DFT results

Crystal  Space group  Method  Mean atomic volume [Å³/atom]
Li₂Mo₃S₄  P1  DFT (r2SCAN)  16.5
Ca₂Zn₇  R3̄m  DFT (r2SCAN)  17.9